DFT results

[PW91+U] MnNiF4 in Cmmm: computed electronic band gap = 3.30 eV
[optB88-vdW] PtNi5 in P2/m, +1.5% uniaxial strain along [010]: net magnetic moment μ = 0.59 μB/atom
[PBE+U] O8 Si2 Sr1 V2 in P-3: net magnetic moment μ = 0.31 μB/atom
[GGA-PBE] Cd1 S2 Zn1 in P-4m2, biaxially strained by -0.5% in the (110) plane (remark: without LO-TO splitting): ω_max(Γ) = 293 1/cm